At the HSE06 level, ScCa2SbO6 [R3, #146] shows a theoretical least direct gap of 5.91 eV. At the r2SCAN+U level, SrNiF6 [R-3m] shows a theoretical least direct gap of 2.27 eV.